DFT results

zincblende GaP in F-43m, H-N pair (H_{i}–N_{P}), charge +1, C3v symmetry, local vibrational mode: the 3rd highest of 4, 2-fold degenerate / HSE06 at r2SCAN's lattice / harmonic mode frequency ω (64-site supercell, Brillouin zone sampled at one point) 461 cm⁻¹
oxidation by aqueous H2O2 of the Si–Si bond in silicon modeled as a SiH(SiH3)2–SiH3 cluster, microsolvated by 2 additional H2O, c(etchant) = 1 mol/L, oxidation in multiple steps / LC-ωPBE-D3(BJ)/SMD//B3LYP-D4 (remark: this method missed its lab check; the change with temperature is unreliable) / log10 of the pseudo-first-order Eyring rate constant per bond in s⁻¹ at 80 °C and 1 mol/L etchant -10.5
intermediate of the gas-phase ligand exchange Hf(N(CH3)2)3Cp + BH3 → HfH(N(CH3)2)2Cp + BH2N(CH3)2, S = 0, new bonds formed and old bonds not yet broken / PW6B95-D3(BJ)//ωB97X-D3(BJ) (remark: not checked against measurements) / relative enthalpy at 298 K (vs. separated reactants) -201.2 kJ/mol
polar orthorhombic (Pca21) HfO2 with Ca on 3.12% of the cation sites, compensating vacancies on 1.56% of the O sites and uncompensated vacancies on 3.12% of the O sites, stress-free, one quasi-random Hf31CaO61 cell, uniform polarization reversal through the tetragonal structure / PBEsol (remark: the same calculation in r2SCAN+rVV10 missed its lab check; probably an upper bound; real films switch at far lower fields) / intrinsic Ec from the steepest slope of the path (forward) 16.8 MV/cm / Ec,int from the path's maximum slope, backward direction 15.1 MV/cm
zincblende GaAs, Ga-site Cr, most favourable atomic arrangement for each defect charge / r²SCAN / relaxation volume in charge state -1 with the Fermi level at the valence band maximum 2.7 Å^3 / relaxation volume at charge -1, Fermi level at the bottom of the conduction band -15.0 Å^3 / (dE_f/dε_∥)_min over orientations, (001) biaxial strain, tension positive, q = -1, EF = E_VBM -75 meV/% / max. slope of formation energy vs. (001) biaxial tensile strain across orientational variants of the defect, q = -1, EF = VBM 16 meV/% / strain derivative of the defect formation energy for uniaxial stress along [110] (tensile strain positive), charge state -1, EF at the VBM, minimum over defect orientations -37 meV/% / formation energy change per unit tensile strain under [110] uniaxial stress, highest value over orientations, q = -1, EF at the valence band maximum 8 meV/%
reaction NiCp(NO)(g) + Al(CH3)3(g) → NiAl(s) + CpH(g) + CO(g) + 1/2 N2(g) + 2 CH4(g) / RPBE//rev-vdW-DF2 (remark: this method missed its lab check, putting depositions too far uphill) / electronic energy of reaction -2.95 eV / Gibbs free energy of reaction at 200 °C and 1 bar partial pressure of each gas -4.39 eV / Gibbs free energy of reaction at 300 °C and 1 bar partial pressure of each gas -4.67 eV / Gibbs free energy of reaction at 400 °C and 1 bar partial pressure of each gas -4.94 eV
reaction ZrCp2Cl2* → Zr(cyclo[CCHCHCHCH])CpCl2* + H* on Al-terminated D023-ZrAl3(110) / RPBE//rev-vdW-DF2 (remark: this method puts whole depositions too far uphill) / ΔEr (each adsorbed species calculated separately) 0.44 eV
wurtzite GaN co-doped with Mg (25% of cation sites) and W (8.33% of cation sites), cell relaxed to zero stress, single Ga32Mg12W4N48 SQS, all units switched together via the layered hexagonal phase / r²SCAN (remark: not checked against measurements) / switching barrier Eb 268.0 meV per formula unit / reaction energy of polarization switching, E_final − E_initial, without dopant rearrangement 18.0 meV per formula unit / Ps along c (ΔP/2) 126.4 μC/cm²